Simulation summary

r2SCAN+rVV10 + transition-state theory with a kT/h prefactor predicts that an O vacancy near the interface of amorphous HfO₂ on monolayer MoS₂ (6.1 Å into the amorphous HfO2 from interface 1, total charge +2, reaction: H in the O vacancy + H on a nearby anion → the vacancy + H2) (remark: one path at one site in one model; the reactants have a lower arrangement; not checked against measurements) has a log10(k_forward [s⁻¹]), ZPE included, at 125 °C of 10.1 and a log10(k_forward [s⁻¹]), ZPE included, at 400 °C of 11.5.